Calculations on ZnMg7O8 (Cmmm) with r2SCAN yield a lattice parameter a of 5.957 angstrom, a unit-cell parameter b of 8.428 angstrom and a length of lattice vector c of 5.957 angstrom.
With PBEsol, we obtain for Mo2WTa2 (Fmmm) a lattice parameter a of 3.175 angstrom, a unit-cell parameter b of 4.566 angstrom, a length of lattice vector c of 22.44 angstrom, a D_calc of 15.06 g cm⁻³, a ⟨dNN⟩ of 2.714 angstrom and a smallest interatomic separation of 2.686 angstrom.